Within PET-OMat-S (machine-learned potential), a substitutional Mg impurity at the Zn site (site 2 of 2) in CdHgZn$_{2}$Te$_{4}$ (space group R3m) (sublattice concentration 1/8) is found to have a substitution energy E$_{sub}$ of -0.8 eV.
Within HSE06 hybrid DFT, TiPo(10-10) (space group P6$_{3}$/mmc) (film thickness 12.9 Å) is found to have a computed bandgap energy of 0.0 eV.
Within MS0, a neutral Ge antisite on the vanadium site in Ti$_{2}$VGe$_{2}$ (space group P4/mbm) (30-atom simulation cell, with respect to the elemental phases) (remark: doubtful: it includes the strain energy of another functional's geometry) is found to have a formation energy E$_{f}$ of 1.6 eV.
Within HISS, a substitutional Y impurity at the Cr site in trichromium silicide (space group Pm-3n) (sublattice concentration 1/24) is found to have an electronic density of states near the Fermi level (within about 0.4 eV) of 0.416 states/eV per atom.
Ga$_{2}$Al$_{2}$N$_{3}$P (space group R3m) was studied in DFT (PBEsol), where its ΔE$_{f}$ equals -0.7 eV/atom.
The (11-20) surface of V4N2PAs (space group P-6m2) (7.5 Å film) was studied in HSEsol, where its electronic density of states near the Fermi level (within about 0.2 eV) equals 0.328 states/eV per atom.
Ru3Co3Rh2 (space group Pmm2) was studied in MACE-MPA-0 (machine-learned potential), where its ΔE$_{f}$ equals 0.1 eV/atom.
Within r2SCAN meta-GGA, a substitutional Hg impurity at the Al site (site 2 of 3) in In$_{4}$Al$_{3}$P$_{3}$As$_{4}$ (space group Cm) (sublattice concentration 1/9) (remark: doubtful: the moment doesn't fit the electron count, so bands are partly filled on this k-mesh) is found to have a total magnetization of the cell of 0.555 μB and a largest local magnetic moment (spin contribution) of 0.108 μB.